{"formula": "Ag7In(P2O7)4", "sg": "C2, No. 5", "xc": "DFT (r2SCAN)", "density ρ [g/cc]": 4.73, "energy relative to competing phases [meV per atom]": 22, "cohesive energy [eV atom⁻¹]": 4.60}
{"formula": "(110)-oriented Mg4PdGa surface", "sg": "F-43m, No. 216", "xc": "RPBE", "RPBE adsorption energy of Cl [eV]": -2.07}
{"formula": "(103)-oriented YRh2Ge2 surface", "sg": "I4/mmm, No. 139", "xc": "DFT (r2SCAN)", "specific surface energy [J/m²]": 1.33}
{"formula": "Ru5Rh7", "sg": "Cmmm, No. 65", "xc": "DFT (r2SCAN)", "density ρ [g/cc]": 12.45, "energy relative to competing phases [meV per atom]": 37, "cohesive energy [eV atom⁻¹]": 5.77, "electronic DOS g(E_F) [per eV per atom]": 0.91}
{"formula": "Ca2NiIrO6", "sg": "P21/c, No. 14", "xc": "DFT (r2SCAN)", "E_f [eV atom⁻¹]": -1.95}
{"formula": "Sr2CaAlO4F", "sg": "Fmmm, No. 69", "xc": "an estimate of Ce³⁺'s light (r2SCAN+U ΔSCF and a learned potential's force constants, scaled to measurement)", "predicted energy of the 5d–4f luminescence of Ce³⁺ [eV]": 3.15}
{"formula": "Zr2Ni2Hg", "sg": "P4/mbm", "xc": "DFT (r2SCAN)", "bulk elastic modulus [GPa]": 144}
{"formula": "(010)-oriented Hf2ZrC2 surface", "sg": "C2/m, No. 12", "xc": "DFT (r2SCAN)", "vacuum work function [eV]": 3.28}
{"formula": "tetragonal Pt2Si", "xc": "DFT (r2SCAN)", "density ρ [g/cc]": 15.00, "energy relative to competing phases [meV per atom]": -72, "cohesive energy [eV atom⁻¹]": 6.09, "electronic DOS g(E_F) [per eV per atom]": 0.23, "expt.": "density = 15.196 g/cm³ (α, ZrH2 type, at 34 at.% Si, X-ray density)"}
{"formula": "(201)-oriented HfZr2Ge2 surface", "sg": "P4/mbm, No. 127", "xc": "r2SCAN+rVV10", "vacuum work function [eV]": 4.21}
{"formula": "Cu2ZnGeSe2S2", "sg": "C2, No. 5", "xc": "DFT (r2SCAN)", "density ρ [g/cc]": 5.04, "energy relative to competing phases [meV per atom]": 12, "cohesive energy [eV atom⁻¹]": 3.51}
{"formula": "Tb2RuAl4Si2", "sg": "I4/mmm, No. 139", "xc": "DFT (r2SCAN)", "E_f [eV atom⁻¹]": -0.70}
{"formula": "InAsTe3", "sg": "R3m, No. 160", "xc": "DFT (r2SCAN)", "density ρ [g/cc]": 6.14, "energy relative to competing phases [meV per atom]": 59, "cohesive energy [eV atom⁻¹]": 2.59}
{"formula": "Y2W3O12", "sg": "C2/c, No. 15", "xc": "DFT (r2SCAN)", "shear modulus [GPa]": 39, "E-modulus [GPa]": 101}
{"formula": "Mn2O(BO3)", "sg": "P21/c, No. 14", "xc": "a search for hops corrected in HSE06 (with a learned potential, which alone relaxed some or all structures)", "HSE06 migration barrier of interstitial Cu along the lowest-energy path [eV]": 0.309}
{"formula": "(11-20)-oriented MgAu2Ga surface", "sg": "P63/mmc, No. 194", "xc": "r2SCAN+rVV10", "specific surface energy [J/m²]": 1.22}
{"formula": "VMo4Ge3", "sg": "I4/mcm, No. 140", "xc": "DFT (r2SCAN)", "atomic volume [Å^3/atom]": 14.7}
{"formula": "Ni2AlO4", "sg": "Fd-3m", "case": "(310) surface", "xc": "DFT (r2SCAN)", "remark": "on (310), next to Al and O", "r2SCAN final-state (FS) energy of H2 split into neighbouring adsorbates [eV]": -1.30}
{"formula": "BaYF5", "sg": "C2/c, No. 15", "xc": "hybrid DFT (HSE06)", "calculated direct gap E_g^dir [eV]": 9.59}
{"formula": "CoTi2O5", "sg": "Cmcm, No. 63", "xc": "r2SCAN+rVV10", "density ρ [g/cc]": 4.32, "energy relative to competing phases [meV per atom]": 10, "cohesive energy [eV atom⁻¹]": 6.47}
{"formula": "(21-34)-oriented Y3BiO6 surface", "sg": "R-3, No. 148", "xc": "DFT (r2SCAN)", "specific surface energy [J/m²]": 0.95}
{"formula": "Ca4Sb2Te", "sg": "I-42d", "xc": "r2SCAN+rVV10", "magnetic moment per atom [μB per atom]": 0.00}
{"formula": "InSbS3", "sg": "Cmc21, No. 36", "xc": "r2SCAN+rVV10", "E_f [eV atom⁻¹]": -0.49}
{"formula": "Sr4Ca11CdO16", "sg": "I4/mmm", "xc": "r2SCAN0", "E_f [eV atom⁻¹]": -2.98}